Computed values

trigonal CdLiP (P-3m1, no. 164)
functional: r²SCAN
total magnetic moment per atom: 0.00 μ_B/atom

SmSbSe (P4/nmm)
functional: r²SCAN+rVV10
ΔEf: -1.63 eV atom⁻¹